Crystal  Space group  System  Functional  Theoretical minimum vertical band gap [eV]
Pb$_{2}$YNbO$_{6}$  C2/m  ε$_{biax}$ = +2.4% in the (001) plane  DFT (PBEsol)  2.072